First-principles data

Q: What does r2SCAN give for Br trapped at a vacancy of Al in CoAl (Pm-3m) (Br next to 8 Co and 6 Al) (remark: run without spin, though r2SCAN would give the crystal moments)?
A: The net Bader charge of bromine is -0.49 e and the QTAIM atomic basin volume of Br is 15.2 Å³.

Task: estimate the r2SCAN on r2SCAN+rVV10 geometries result for a Br atom (bonded to Si, and to Hf of the surface; one of 2 alike) of intact adsorbed SiBr4 on hydroxylated monoclinic HfO2(-111), with 2.3 terminal OH and 2.3 bridging OH per nm² (coverage 0.76 per nm²) (remark: partly dissociated, with a bond stretched by over 18%; at best metastable, as a reacted form is lower).
Answer: ground-state Bader charge of Br -0.62 e, final-state Bader charge of Br, including the core-hole charge 0.04 e, extra electrons in the adsorbate's Bader volumes with the core hole relative to the ground state (overestimate of charge transfer) 0.22 and CLS_max − CLS_min for Br 3d5/2 over like atoms (initial state) 0.08 eV